{"compound": "KLiMnCl6", "space_group": "#149", "method": "PBEsol", "remark": "without LO-TO splitting", "top zone-centre optical mode [cm-1]": 366}
{"compound": "ScGaAlN3", "space_group": "#156", "method": "PBEsol", "remark": "without LO-TO splitting", "top zone-centre optical mode [cm-1]": 701}